Calculated properties

Calculations on Mo(CO)6 adsorbed on Si(100)-(2×1), with one OH and one H on each dimer, and every OH on the same side of the row (1.18 nm² cell) with r2SCAN+rVV10 yield a shortest oxygen–silicon distance, from the molecule to the surface of 3.04 Å.
With r2SCAN+rVV10, we obtain for tricarbonyl(trimethylenemethane)ruthenium adsorbed on a full inhibitor layer of methanesulfonic acid (bound by MeSO3H + OH* → CH3SO3* + H2O; 3.4 per nm²), less one molecule per cell, on a-SiO2 slab with 4.1 surface OH per nm² (1.45 nm² cell) (remark: one patch of a glass that a learned potential made; the slab has a lower form) a shortest oxygen–silicon distance, from the molecule to the surface of 3.26 Å, a vertical distance of the precursor's Ru above the undisturbed layer's highest heavy atom of 0.1 Å and a net QTAIM (Bader) charge of the adsorbed species of 0.00 e.
With r2SCAN+rVV10, we obtain for tricarbonyl(trimethylenemethane)ruthenium adsorbed on bare NiSi(010), in the setting Pnma, whose b is the shortest axis (1.13 nm² cell) (remark: a lower, reacted state exists; the adsorbed molecule has a nearly broken bond; the slab has a lower form) a shortest oxygen–silicon distance, from the molecule to the surface of 1.73 Å, a shortest carbon–nickel distance, from the molecule to the surface of 1.90 Å, a shortest carbon–silicon distance, from the molecule to the surface of 1.99 Å, a Δd_max(Ru–C)/d0 upon adsorption of 24 % and a net QTAIM (Bader) charge of the adsorbed species of -1.85 e.